Within PBEsol+DMFT, a (001)-oriented film of Sc2NiAl4Si2 (roughly 9 angstroms thick, using the ordered phase's crystallographic axes, outermost scandium atoms replaced by magnesium) is found to have a maximum long-time d-shell magnetic moment in the paramagnetic phase of 0.000 μB, a largest unscreened (instantaneous) d-shell local moment of 0.940 μB and a quasiparticle mass enhancement of 1.012.